- Σ19 (331)[1-10] symmetric tilt grain boundary in diamond-cubic Ge: r2SCAN meta-GGA shortest Ge-Ge distance 2.39 Å